First-principles data

amorphous InGaZnO4, O atom (bonded to 2 In, 1 Ga and 1 Zn; 3.47 Å from the defect) at interstitial H (charge -1; as a hydroxyl; nearest metals Zn at 2.2 Å, Zn at 2.3 Å, Ga at 2.4 Å, In at 2.7 Å and In at 3.0 Å) by DFT-r2SCAN (remark: such values missed their lab check; a learned potential made the glass; it may ionize in a larger cell; metals trap two of the electrons, and in HSE06 such forms are almost never as stable as charge +1; includes a lasting rearrangement of the glass) => ¹⁷O quadrupole coupling constant (C_Q) -3.59 MHz, quadrupolar asymmetry parameter η<sub>Q</sub> 0.69